Simulation summary

Q: What does isotropic Eliashberg theory in PBEsol give for Pb7Li4 (Immm)?
A: The isotropic Migdal–Eliashberg critical temperature is 1.9 K.